Calculated properties

Calculations on RbCoScCl6 (C2) with r²SCAN+U+rVV10 yield a V/N of 28 Å³ per atom. With r2SCAN, we obtain for TaVMo₆ (#123) a V/N of 16 Å³ per atom.